Computed values

## amorphous Si$_{4}$N$_{2}$O$_{5}$, N vacancy (VN), mean over sites, Fermi level at the valence band's top, against N2 molecules
r²SCAN results
remark: the same calculation in HSE06 failed its lab check in oxides; a learned potential made the glass; a lower structure may be missing
formation energy of the +2 charge state: 2.30 eV
formation energy of the +1 charge state: 1.71 eV
formation energy of the 0 charge state: 3.70 eV
formation energy of the -1 charge state: 6.32 eV

## amorphous HfSiO$_{4}$, Sc dopant on a Hf site (ScHf), mean over sites, Fermi level at the valence band's top, against hcp Sc and hcp Hf
r²SCAN results
remark: the same calculation in HSE06 failed its lab check; a learned potential made the glass
formation energy of the 0 charge state: 2.54 eV
formation energy of the -1 charge state: 2.99 eV

## amorphous InGaZnO$_{4}$, Nb dopant on a Zn site (NbZn), mean over sites, Fermi level at the valence band's top, against bcc Nb and hcp Zn
r²SCAN results
remark: the same calculation in HSE06 failed its lab check; a learned potential made the glass; only 1 of 6 sites gave a value
formation energy of the +2 charge state: -4.08 eV